Simulation summary

DFT (PBEsol) predicts that HfZrN2 (P4/mmm) has an average DOS within approximately ±0.2 eV of the Fermi level of 0.310 states/eV per atom.